crystal, symmetry, method, calculated VBM–CBM gap [eV], experiment
Na3LaBr6, C2, HSE06, 5.6, -
copper(II) tantalate (CuTa2O6), Immm, PBE, 0.5, CuTa2O6 (phase not stated): band gap 2.4 eV (approximate)